DFT results

With r²SCAN, we obtain for tin(II) oxide carbodiimide (Pccn) a compression modulus of 26 GPa.
Calculations on Rb3CoO2 (Pnma) with r²SCAN yield a compression modulus of 26 GPa.
With r²SCAN, we obtain for AgZnAlF<sub>6</sub> (P-31c) a compression modulus of 60 GPa.
With r²SCAN, we obtain for HfPd<sub>3</sub>Au<sub>2</sub> (Cmmm) a compression modulus of 175 GPa.